With PBEsol, we obtain for Bi substituting for Se (site 6 of 7) in W4SSe7 [Pm] (7.14% Bi) (remark: doubtful) a total magnetic moment per cell of 0.249 Bohr magnetons and a largest local spin magnetic moment μ_spin of 0.032 Bohr magnetons.
With LDA, we obtain for Al-site Zn (4-fold site) in Al4GeO8 [C2/m] (doped with 25% zinc) (remark: doubtful: the moment doesn't fit the electron count, so bands are partly filled on this k-mesh) a total magnetic moment per cell of 0.572 Bohr magnetons and a largest local spin magnetic moment μ_spin of 0.243 Bohr magnetons.
With PBE+D3(BJ), we obtain for a neutral Mo vacancy (site 2 of 2) in Mo3Se8W [P-6m2] (simulation box of 36 atoms) (remark: doubtful: the moment doesn't fit the electron count, so bands are partly filled on this k-mesh) a total magnetic moment per cell of 0.734 Bohr magnetons and a largest local spin magnetic moment μ_spin of 0.113 Bohr magnetons.
With LDA+U, we obtain for a neutral Hf vacancy in HfTiO4 [Pmc21] (24-atom cell) a total magnetic moment per cell of 2 Bohr magnetons and a largest local spin magnetic moment μ_spin of 0.685 Bohr magnetons.
Calculations on Sn-site Al in O3SnZn [P2/c] (doped with 25% aluminum) with RPBE (remark: doubtful) yield a total magnetic moment per cell of 0.002 Bohr magnetons and a largest local spin magnetic moment μ_spin of 0.000 Bohr magnetons.
Calculations on a neutral Ti vacancy (site 2 of 2) in HfZrTi2O8 [I-4m2] (36-atom cell) with PW91 yield a total magnetic moment per cell of 4 Bohr magnetons and a largest local spin magnetic moment μ_spin of 0.761 Bohr magnetons.
With PBEsol, we obtain for a neutral La-on-Nb antisite (site 2 of 2) in LaNb2O8Y [C2] (simulation box of 24 atoms) a total magnetic moment per cell of 2 Bohr magnetons and a largest local spin magnetic moment μ_spin of 0.346 Bohr magnetons.
Calculations on Mo-site In (next to 6 Se) in MoSe3TeW [P3m1] (doped with 25% indium) with LDA (remark: doubtful) yield a total magnetic moment per cell of 0.084 Bohr magnetons and a largest local spin magnetic moment μ_spin of 0.027 Bohr magnetons.
Calculations on Se-site P in a sheet of MoSe2 (doped with 4.17% phosphorus) with HSE03 (remark: doubtful) yield a total magnetic moment per cell of 1 Bohr magnetons.
With PBE+D3(BJ), we obtain for Se-site P (site 1 of 4) in PtS2Se2Sn [P3m1] (1 out of 12) (remark: doubtful) a total magnetic moment per cell of 0.250 Bohr magnetons and a largest local spin magnetic moment μ_spin of 0.048 Bohr magnetons.
Calculations on Se-site Cl in Mg4Se3Te [P-43m] (1 out of 12) with HSE06+D3(BJ) (remark: doubtful) yield a total magnetic moment per cell of 1 Bohr magnetons.
Calculations on a neutral N vacancy (site 2 of 2) in BN [P-6m2] (simulation box of 36 atoms) with rev-vdW-DF2 yield a total magnetic moment per cell of 0.999 Bohr magnetons and a largest local spin magnetic moment μ_spin of 0.095 Bohr magnetons.
Calculations on Si substituting for As in In2Al2N3As [Pm] (1 in 4) with PBEsol (remark: doubtful) yield a total magnetic moment per cell of 0.267 Bohr magnetons and a largest local spin magnetic moment μ_spin of 0.048 Bohr magnetons.
With PBEsol, we obtain for a neutral Hf vacancy (site 1 of 3) in Hf3N4O6Ti3 [Cm] (simulation box of 48 atoms) (remark: doubtful: the moment doesn't fit the electron count, so bands are partly filled on this k-mesh) a total magnetic moment per cell of 1.69 Bohr magnetons and a largest local spin magnetic moment μ_spin of 0.534 Bohr magnetons.
With vdW-DF-cx, we obtain for vanadium-site Ta in CoSbV [F-43m] (1 out of 8) a total magnetic moment per cell of 7.997 Bohr magnetons and a largest local spin magnetic moment μ_spin of 1.631 Bohr magnetons.
Calculations on a neutral B vacancy in a sheet of BSb (simulation box of 32 atoms) with PBEsol (remark: doubtful: the moment doesn't fit the electron count, so bands are partly filled on this k-mesh) yield a total magnetic moment per cell of 1.301 Bohr magnetons and a largest local spin magnetic moment μ_spin of 0.118 Bohr magnetons.
With PBE+D3(BJ), we obtain for In-site Cd in BrInO [Pmmn] (1 out of 8) (remark: doubtful: the moment doesn't fit the electron count, so bands are partly filled on this k-mesh) a total magnetic moment per cell of 0.501 Bohr magnetons and a largest local spin magnetic moment μ_spin of 0.048 Bohr magnetons.
Calculations on C substituting for N (next to 3 Al and 1 In) in In3GaAl2N6 [P3m1] (1 in 18) with PW91 (remark: doubtful: the moment doesn't fit the electron count, so bands are partly filled on this k-mesh) yield a total magnetic moment per cell of 0.645 Bohr magnetons and a largest local spin magnetic moment μ_spin of 0.058 Bohr magnetons.
Calculations on a neutral O vacancy (next to 2 Ta) in AlO6Pb2Ta [P4/mmm] (simulation box of 30 atoms) with PBE yield a total magnetic moment per cell of 0.082 Bohr magnetons and a largest local spin magnetic moment μ_spin of 0.006 Bohr magnetons.
With PBE, we obtain for In-site Ti in GaInSb2 [P3m1] (1 out of 9) (remark: doubtful: the moment doesn't fit the electron count, so bands are partly filled on this k-mesh) a total magnetic moment per cell of 0.742 Bohr magnetons and a largest local spin magnetic moment μ_spin of 0.553 Bohr magnetons.
With SCAN, we obtain for N-site Se (next to 3 Ge) in Ge3N8Si3 [R3] (1 out of 16) (remark: doubtful) a total magnetic moment per cell of 0.494 Bohr magnetons and a largest local spin magnetic moment μ_spin of 0.041 Bohr magnetons.
Calculations on S-site P (site 1 of 3) in Mo2S3Se [P-3m1] (1 out of 18) with SCAN (remark: doubtful) yield a total magnetic moment per cell of 0.223 Bohr magnetons and a largest local spin magnetic moment μ_spin of 0.039 Bohr magnetons.
Calculations on the neutral Al self-interstitial in AlCsO2 [Fd-3m] (simulation box of 32 atoms) with PBE yield a total magnetic moment per cell of 1 Bohr magnetons and a largest local spin magnetic moment μ_spin of 0.067 Bohr magnetons.
Calculations on a neutral La vacancy in LaO3Y [Cm] (biaxial ε∥ = +4.5% on (10-10), 30 atoms/cell) with PBE yield a total magnetic moment per cell of 2.999 Bohr magnetons and a largest local spin magnetic moment μ_spin of 0.383 Bohr magnetons.